ωB97M-V/SMD//B3LYP-D4 gives the aqueous cleavage of the Hf-O bond of Hf(OH)3-OHf(OH)3 (a cluster model of HfO2) by H2O2 (keeping its O-O bond) (3 further explicit waters, etchant at 1 mol/L, a path on which the metal first binds the new group) (remark: this method missed its lab check; the change with temperature is unreliable; the metal has fewer neighbors than in many solids, so may react far more easily than its film; the metal may hold too few waters; ωB97M-V's barriers on metals are below measured ones; forms with a further bridge, which can be much lower, were left out) a log₁₀(k_TST/s⁻¹) per bond (80 °C, [etchant] = 1 M) of 3.9.
r²SCAN-D4/SMD//B3LYP-D4 predicts that the aqueous oxidation of the Ge-Ge bond of Ge(GeH3)3-GeH3 (a cluster model of germanium) by H2O2 with HCl (3 further explicit waters, etchant at 1 mol/L, its parts already together, one-step oxidation) (remark: this method missed its lab check; the change with temperature is unreliable; ωB97M-V's barriers for Ge and SiGe are far above those from measured etch rates) has a base-10 logarithm of the per-bond Eyring rate in s⁻¹ at 80 °C and a pre-associated etchant concentration of 1 mol L⁻¹ of -2.4.
PBE0-D3(BJ)/SMD//B3LYP-D4 predicts that the scission of the Si-N bond of Si(NH2)3-NH2 (a Si3N4 model cluster) by OH⁻ in aqueous solution (1 further explicit water, etchant at 1 mol/L, associative path) (remark: this method missed its lab check; the change with temperature is unreliable; with so few waters the barrier may be far off; ωB97M-V's Si-N barriers are far below those from measured etch rates) has a log₁₀(k_TST/s⁻¹) per bond (80 °C, [etchant] = 1 M) of 1.6.
LC-ωPBE-D3(BJ)/SMD//B3LYP-D4 predicts that Si–Si bond breaking by HF attack on SiH(SiH3)2-SiH3 in water (cluster model for Si) (1 further explicit water, etchant at 1 mol/L, associative path) (remark: this method missed its lab check; the change with temperature is unreliable) has a log₁₀(k_TST/s⁻¹) per bond (80 °C, [etchant] = 1 M) of -14.3.
r²SCAN-D4/SMD//B3LYP-D4 gives aqueous HF2⁻ cleaving the Si-Si bond of SiF3-SiH2PH2 (phosphorus-doped Si, cluster model) (3 additional explicit H₂O, etchant at 1 mol L⁻¹, associative reaction path) (remark: this method missed its lab check; the change with temperature is unreliable) a log₁₀(k_TST/s⁻¹) per bond (80 °C, [etchant] = 1 M) of 5.4.
r²SCAN-D4/SMD//B3LYP-D4 gives water-induced Si–O bond scission of Si(OH)3-OH in aqueous medium (associative route in pure H₂O, 4 explicit waters in addition to the reactants) (remark: this method missed its lab check; the change with temperature is unreliable) a base-10 logarithm of the per-bond Eyring rate (s⁻¹) in neat water at 80 °C of 0.3 and a base-10 logarithm of the per-bond Eyring rate (s⁻¹) in neat water at 160 °C of 0.7.
ωB97M-V/C-PCM//B3LYP-D4 gives Si–H oxidation in Si(SiH3)2(OH)–H (Si model cluster) by ClO⁻(aq) (microsolvated by 3 additional H2O, c(etchant) = 1 mol/L, oxidation in multiple steps) (remark: this method missed its lab check; the change with temperature is unreliable; only the oxidant's O transfer was searched, and its Cl transfer may be much faster) a log₁₀(k_TST/s⁻¹) per bond (80 °C, [etchant] = 1 M) of 1.5.
PBE0-D3(BJ)/SMD//B3LYP-D4 predicts that the aqueous oxidation of the Si-B bond of SiH2(OH)-BH3⁻ (a cluster model of boron-doped silicon) by H2O2 with F⁻ (3 more explicit waters, c(etchant) = 1 mol/L, etchant preassembled, oxidation in one step) (remark: this method missed its lab check; the change with temperature is unreliable; continuum solvation is poor at so high a charge) has a base-10 logarithm of the per-bond Eyring rate in s⁻¹ at 80 °C and a pre-associated etchant concentration of 1 mol L⁻¹ of -7.1.
ωB97M-V/C-PCM//B3LYP-D4 gives Si–Si bond oxidation by H2O2 in the presence of HCl in water (Si(SiH3)2F-SiH3 cluster model of Si) (3 more explicit waters, c(etchant) = 1 mol/L, etchant preassembled, oxidation in one step) (remark: this method missed its lab check; the change with temperature is unreliable) a base-10 logarithm of the per-bond Eyring rate in s⁻¹ at 80 °C and a pre-associated etchant concentration of 1 mol L⁻¹ of -5.7.
LC-ωPBE-D3(BJ)/SMD//B3LYP-D4 gives the aqueous oxidation of the Ge-Si bond of Ge(OH)2-Si on an edge of a ten-atom cage cut from silicon and capped with H, as on a (100) face, with Si elsewhere (a cluster model of SiGe) by H2O2 (3 further explicit waters, etchant at 1 mol/L, multistep oxidation) (remark: this method missed its lab check; the change with temperature is unreliable; ωB97M-V's barriers for Ge and SiGe are far above those from measured etch rates) a log₁₀(k_TST/s⁻¹) per bond (80 °C, [etchant] = 1 M) of -6.3.
ωB97M-V/C-PCM//B3LYP-D4 gives OH⁻ attack on a Si(OSiH3)F2-OSiH3 cluster representing SiO2 with Si–O bond rupture in aqueous medium (6 additional explicit H₂O, etchant at 1 mol L⁻¹, associative reaction path) (remark: this method missed its lab check; the change with temperature is unreliable) a log₁₀(k_TST/s⁻¹) per bond (80 °C, [etchant] = 1 M) of 2.1.
ωB97M-V/C-PCM//B3LYP-D4 predicts that Si-Si bond scission of SiH3-SiH3 by water in aqueous solution (silicon cluster model) (no extra explicit waters, [etchant] = 1 mol/L, direct path with no adduct formed) (remark: this method missed its lab check; the change with temperature is unreliable) has a base-10 logarithm of the per-bond Eyring rate (s⁻¹) in neat water at 80 °C of -14.0 and a base-10 logarithm of the per-bond Eyring rate (s⁻¹) in neat water at 160 °C of -9.8.